Formula; System; Method; Remark; Bond length C-H [Å]; Bond length C-Si [Å]; Height above the adsorbate-free surface's top heavy atom [Å]
(2×2)-O_hcp/Ru(0001) at θ_O = 0.25; "C atom (bonded to 3 H and Si; one of 3 alike) of intact adsorbed SiHMe3, coverage 0.99 per nm²"; r2SCAN+rVV10; at best metastable, as a reacted form is lower; 1.09; 1.85; 2.5